U$_{2}$O$_{4}$BrCl, 2D slab by SevenNet-l3i5 (machine-learned potential) => energy of mixing from UO2Br and UO2Cl as such sheets 0.158 meV/atom
PtNiAl$_{2}$ (Fm$\bar{3}$m, cubic) by vdW-DF-cx => density of states within about 0.2 eV of the Fermi level 0.386 states/eV per atom, mean Fermi velocity 7.998 10⁵ m/s